Crystal & System & Theory & Remark & Al-C distance in the transition state (breaking bond) [Å] & Net Bader charge on the adsorbate in the transition state [e] & Zero-point correction to the forward barrier [eV] \\
\hline
reaction Al(CH3)3* → Al(CH3)2* + CH3* on Al/Ni-terminated NiAl(110) precovered with 3.0 Me-amd per nm² & 1.64 nm² cell, Me-amd: N,N'-dimethylacetamidinate & rev-vdW-DF2 & the saddle has no imaginary mode on a rigid slab & 2.59 & 0.09 & 0.07 \\